Within LAK on r2SCAN geometries, an In atom (neighbours O at 2.00, 2.04, 2.13 and 2.15 Å; nearest metal Ga at 3.07 Å; 5.13 Å from the defect) at an O vacancy (charge +1; the missing O was bonded to 1 In and 2 Zn; nearest metals Zn at 2.1 Å, Zn at 2.2 Å, In at 2.2 Å, Zn at 3.5 Å and In at 5.0 Å) in reduced-density amorphous InGaZnO4 (ρ = 5.24 g cm⁻³) (remark: not checked against measurements; a learned potential made the glass; the isotropic part lacks core polarization; this form is never the stable one in HSE06) is found to have an isotropic ¹¹⁵In hyperfine coupling of 113 MHz, a principal ¹¹⁵In hyperfine value (smallest in size) of 112 MHz, a principal ¹¹⁵In hyperfine value (middle in size) of 113 MHz and a principal ¹¹⁵In hyperfine value (largest in size) of 115 MHz.